Computed values

the aqueous cleavage of the Si-H bond of Si(SiH3)3-H (a cluster model of silicon) by HF with HCl, 3 further explicit waters, etchant at 1 mol/L, its parts already together, direct path with no adduct / r2SCAN-D4/SMD//B3LYP-D4 (remark: this method missed its lab check) / Gibbs free energy barrier at 25 °C (largest rise from the reactants or any preceding minimum) 101.4 kJ/mol / base-10 logarithm of the per-bond Eyring rate in s⁻¹ at 25 °C and a pre-associated etchant concentration of 1 mol L⁻¹ -5.0
Si–O bond cleavage in Si(OH)3-OSiH3 (a cluster model of SiO2) by H2PO4⁻ in aqueous solution, 3 additional explicit waters, etchant concentration 1 mol/L, associative mechanism, alternative to the lowest-energy path located / r2SCAN-D4/SMD//B3LYP-D4 (remark: this method missed its lab check) / Gibbs free energy barrier at 25 °C (largest rise from the reactants or any preceding minimum) 59.4 kJ/mol
the aqueous cleavage of the Si-O bond of Si(NH2)2(OH)-OSiH3 (a cluster model of silicon oxynitride) by OH⁻, 3 further explicit waters, etchant at 1 mol/L, associative path / r2SCAN-D4/SMD//B3LYP-D4 (remark: this method missed its lab check) / Gibbs free energy barrier at 25 °C (largest rise from the reactants or any preceding minimum) 54.6 kJ/mol / log10 of the pseudo-first-order Eyring rate constant per bond in s⁻¹ at 25 °C and 1 mol/L etchant 3.2
aqueous cleavage of the Si-C bond of Si(OH)3-C2H5 (a cluster model of a low-k film, as made or after a plasma) by water, direct mechanism in pure water, no adduct, 3 extra explicit H2O, alternative to the lowest-energy path found / r2SCAN-D4/SMD//B3LYP-D4 (remark: this method missed its lab check) / Gibbs free energy barrier at 25 °C (largest rise from the reactants or any preceding minimum) 184.4 kJ/mol
aqueous cleavage of the Sn-O bond of Sn(OH)3-OSn(OH)2CH3 (a cluster model of a tin-oxo resist) by water, model with 3 extra explicit waters, bond hydrolysis in pure water / PBE0-D3(BJ)/SMD//B3LYP-D4 (remark: this method missed its lab check; the metal has fewer neighbors than in many solids, so may react far more easily than its film; the metal may hold too few waters; ωB97M-V's barriers on metals are below measured ones; forms with a further bridge, which can be much lower, were left out) / Gibbs free energy barrier at 25 °C (largest rise from the reactants or any preceding minimum) 35.2 kJ/mol / log10 k (Eyring, per bond, k in s⁻¹, 25 °C, pure water) 6.6
aqueous Ga-As scission with HF as the etching species (Ga(OH)2(H2O)-AsH2 cluster for GaAs), 3 additional explicit H₂O, etchant at 1 mol L⁻¹, path starting with binding of the new group at the metal center / r2SCAN-D4/SMD//B3LYP-D4 (remark: this method missed its lab check; the metal has fewer neighbors than in many solids, so may react far more easily than its film; the metal may hold too few waters; ωB97M-V's barriers on metals are below measured ones) / Gibbs free energy barrier at 25 °C (largest rise from the reactants or any preceding minimum) 67.6 kJ/mol / log10 of the pseudo-first-order Eyring rate constant per bond in s⁻¹ at 25 °C and 1 mol/L etchant 1.0
F⁻ attack on the germanium model cluster GeH(OH)2-GeH3 with Ge–Ge bond rupture in aqueous solution, 3 additional explicit H₂O, etchant at 1 mol L⁻¹, associative reaction path / ωB97M-V/SMD//B3LYP-D4 (remark: this method missed its lab check; ωB97M-V's barriers for Ge and SiGe are far above those from measured etch rates) / Gibbs free energy barrier at 25 °C (largest rise from the reactants or any preceding minimum) 114.5 kJ/mol / log10 of the pseudo-first-order Eyring rate constant per bond in s⁻¹ at 25 °C and 1 mol/L etchant -7.3 / per-bond log_10(k_TST/L mol⁻¹ s⁻¹) at 25 °C in the dilute limit -7.3
NH3-facilitated splitting of the Si–N linkage of SiF3-N(SiH3)2 (a molecular model of silicon nitride) by water in aqueous media, 3 additional explicit waters, etchant concentration 1 mol/L, associative mechanism, alternative to the lowest-energy path located / ωB97M-V/SMD//B3LYP-D4 (remark: this method missed its lab check; ωB97M-V's Si-N barriers are far below those from measured etch rates) / Gibbs free energy barrier at 25 °C (largest rise from the reactants or any preceding minimum) 58.1 kJ/mol
aqueous cleavage of the Si-O bond of Si(OPO(OH)2)(OSiH3)2-OSiH3 (a cluster model of SiO2) by water, +3 explicit H2O, pure H2O, associative / r2SCAN-D4/SMD//B3LYP-D4 (remark: this method missed its lab check) / Gibbs free energy barrier at 25 °C (largest rise from the reactants or any preceding minimum) 68.9 kJ/mol / log10 k (Eyring, per bond, k in s⁻¹, 25 °C, pure water) 0.7
Si–N bond cleavage in Si(CH2SiH3)(OH)2-NHSiH3 (a cluster model of SiCN) by OH⁻ in aqueous solution, 3 additional explicit H₂O, etchant at 1 mol L⁻¹, associative reaction path / PBE0-D3(BJ)/SMD//B3LYP-D4 (remark: this method missed its lab check; ωB97M-V's Si-N barriers are far below those from measured etch rates) / Gibbs free energy barrier at 25 °C (largest rise from the reactants or any preceding minimum) 74.3 kJ/mol / log10 of the pseudo-first-order Eyring rate constant per bond in s⁻¹ at 25 °C and 1 mol/L etchant -0.2
the aqueous cleavage of the Si-O bond of Si(OSiH3)(OH)F-OSiH3 (a cluster model of SiO2) by OH⁻, 3 further explicit waters, etchant at 1 mol/L, an alternative to the lowest path found, associative path / ωB97M-V/C-PCM//B3LYP-D4 (remark: this method missed its lab check) / Gibbs free energy barrier at 25 °C (largest rise from the reactants or any preceding minimum) 58.1 kJ/mol
Ge–H bond-breaking reaction of Ge(OH)3-H with HF in water, 3 additional explicit waters, etchant concentration 1 mol/L, associative mechanism, alternative to the lowest-energy path located / LC-ωPBE-D3(BJ)/SMD//B3LYP-D4 (remark: this method missed its lab check; ωB97M-V's barriers for Ge and SiGe are far above those from measured etch rates) / Gibbs free energy barrier at 25 °C (largest rise from the reactants or any preceding minimum) 133.1 kJ/mol